Calculated properties

When ZrS2Br12 in R-3m is calculated with r2SCAN+rVV10, the enthalpy of formation is -0.54 eV/atom.
We ran r2SCAN on InPtSr2 in Amm2 and found that its enthalpy of formation is -0.68 eV/atom.
We ran r2SCAN on GaZn2La6 in Fmmm and found that its enthalpy of formation is -0.31 eV/atom.
When Ti3Te in Pm-3n is calculated with r2SCAN, the enthalpy of formation is -0.37 eV/atom.